{"compound": "YSb2", "space_group": "P4/nmm", "method": "DFT (PBEsol)", "incompressibility [GPa]": 68}
{"compound": "La3Au2Si4", "space_group": "C2/m", "method": "DFT (PBEsol)", "incompressibility [GPa]": 98}
{"compound": "C6H6Te6", "space_group": "P21/c", "method": "rVV10", "incompressibility [GPa]": 14}
{"compound": "Ti2CoAl3", "space_group": "Cmmm", "method": "MACE-MPA-0 (machine-learned potential)", "incompressibility [GPa]": 137}
{"compound": "TaMnGa", "space_group": "I4mm", "method": "DFT (PBEsol)", "incompressibility [GPa]": 169}
{"compound": "Hf3Ru3GeSi2", "space_group": "P-62m", "method": "SevenNet-0 (machine-learned potential)", "incompressibility [GPa]": 188}
{"compound": "LaFe2Ge", "space_group": "P63/mmc", "method": "PET-OMat-S (machine-learned potential)", "incompressibility [GPa]": 91}
{"compound": "AgAlS2 (silver aluminium sulfide)", "space_group": "P42/m", "method": "PET-MAD-S 1.6 (machine-learned potential)", "incompressibility [GPa]": 10}
{"compound": "TaPtGe", "space_group": "Pnma", "method": "r2SCAN meta-GGA", "incompressibility [GPa]": 194}
{"compound": "Ag2CdGeS3Se", "space_group": "Cm", "method": "MACE-MPA-0 (machine-learned potential)", "incompressibility [GPa]": 49}
{"compound": "Ti3Nb3Pb2", "space_group": "R32", "method": "PET-OMat-S (machine-learned potential)", "incompressibility [GPa]": 118}
{"compound": "KSrSb", "space_group": "P63/mmc", "method": "MACE-MPA-0 (machine-learned potential)", "incompressibility [GPa]": 23}